According to DFT-LDA, tetragonal InAlSn₂ [P4/mmm] has a ΔE_f of 0.06 eV per atom. At the PET-OMat-S (machine-learned potential) level, tetragonal CuGa₅Te₈ [P4̄2m] shows a ΔE_f of -0.31 eV per atom. According to GGA-PBEsol, Bi2OS2 [C2/m] (remark: doubtful: it includes the strain energy of another functional's geometry) has a ΔE_f of -0.66 eV per atom. At the r2SCAN+D3(BJ) level, rhombohedral CAl₄Cl₆O [R3m] shows a ΔE_f of -1.08 eV per atom.